Calculated properties

formula  space group  system  theory  density of electronic states g(E) within roughly 0.4 eV on either side of the Fermi level [states/eV per atom]
PtPd3Se8  C2/m  neutral Pt interstitial, 36-atom cell  hybrid DFT (HSE06)  0.256